r²SCAN gives the point defect Ga_Pt (site 1 of 3) in monoclinic PtPdSi (Pm) (sublattice concentration 1/12) an energy of substitution of 2.10 eV.
GGA-PBEsol gives the neutral point defect v_Se (next to 1 Hg and 3 Zn) in orthorhombic ordered Hg0.5Zn0.5Se (Pmn21) (32-atom cell, chemical potentials of the pure elements) an E_f of 2.08 eV.
HSEsol+SOC gives a (1 1 0) slab of tetragonal Ba4MgIn (P4/mmm) (slab thickness = 9.0 Å) a work function φ of 2.63 eV.
SevenNet-0 (machine-learned potential) predicts that a (0 0 1) slab of monoclinic TiGeO4 (P21/c) (slab thickness = 9.8 Å) has a surface energy γ of 0.93 J/m2.
HISS gives the (100) surface of Ga4AlN3P2 (C2) (3.8 Å film) a valence band maximum below the vacuum level of 5.16 eV.
r²SCAN gives the point defect W_Si in trigonal tantalum disilicide (P3212) (sublattice concentration 1/18) an electronic DOS in a window of about ±0.4 eV centered on the Fermi energy of 0.317 states/eV per atom.
r²SCAN gives tetragonal Y2HfIrSi2 (P-4m2) an electronic DOS in a window of about ±0.4 eV centered on the Fermi energy of 0.713 states/eV per atom.
HSE gives monoclinic ordered Ga0.625Al0.375P0.625As0.375 (Pm) a theoretical largest gap near EF of 1.164 eV and a theoretical E_LUMO − E_HOMO of 1.164 eV.
HSE predicts that Ti2CoIrRh2 (P2/c) has a theoretical electronic band gap of 0.00 eV.
GGA-PBEsol predicts that orthorhombic TiV2Mn (Immm) has a theoretical electronic band gap of 0.00 eV.
r²SCAN predicts that a (11-20) slab of rhombohedral SrCrF6 (R-3m) (slab thickness = 7.1 Å) has a magnetic moment per atom of 0.25 Bohr magnetons per atom.
HSE gives a (1 0 0) slab of orthorhombic Y2IrNiAl (Imm2) (slab thickness = 6.2 Å) (remark: doubtful: it includes the strain energy of another functional's geometry) a surface energy γ of 1.48 J/m2.
r²SCAN+rVV10 gives the neutral point defect Se_Ta (next to 6 Se) in trigonal TaWSe3Te (P3m1) (36-atom host supercell) an average outward relaxation of the first-neighbor shell around the defect of 0.173 Å and a largest displacement of a host atom of 0.211 Å.
GAM gives the neutral point defect Cu_As in monoclinic CsCuAs (C2/m) (36-atom host supercell) an electronic DOS in a window of about ±0.4 eV centered on the Fermi energy of 0.601 states/eV per atom.
HISS gives orthorhombic ScTiNi (Pnma) an electronic DOS in a window of about ±0.4 eV centered on the Fermi energy of 0.402 states/eV per atom.
GGA-PBEsol gives the neutral point defect Nb_Co (site 2 of 2) in tetragonal TiTaNb2Co8 (P-4m2) (24-atom cell, chemical potentials of the pure elements) an E_f of 0.79 eV.
DFT-LDA gives the neutral point defect Ga_In (site 3 of 3) in monoclinic ordered Sc0.375In0.375Ga0.25N (Cm) (48-atom host supercell) a theoretical largest gap near EF of 1.244 eV and a theoretical E_LUMO − E_HOMO of 1.244 eV.
OFR2 predicts that HfRhCoGa (F-43m) has a magnetic moment per atom of 0.25 Bohr magnetons per atom.
r²SCAN gives NiCo2Te4 (I41/amd) a cell length a of 7.459 Å and a c-axis length of 10.55 Å.
r²SCAN gives the (100) surface of YZnRhGe2 (I-4m2) (6.0 Å film) an average nearest-neighbor distance of 2.565 Å, a vertical distance between the film's topmost and bottommost nuclei of 4.913 Å and a minimum distance between any two atoms of 2.380 Å.
HSE gives the neutral point defect v_Co (6-fold site) in tetragonal Co5Se8 (I-4m2) (26-atom host supercell) an electronic DOS in a window of about ±0.4 eV centered on the Fermi energy of 0.272 states/eV per atom.
vdW-DF3-opt1 predicts that the (010) surface of ScNiGa2 (Cmcm) (18.9 Å film) has a work function φ of 3.57 eV.
r²SCAN+SOC predicts that the neutral point defect Rh_Ir in tetragonal Ir2RhGa4 (I4/mmm) (28-atom cell, chemical potentials of the pure elements) (remark: doubtful: it includes the strain energy of another functional's geometry) has an E_f of -0.60 eV.
r²SCAN predicts that monoclinic Sc6O5 (C2/m) has a mean atomic volume of 12.1 Å³/atom.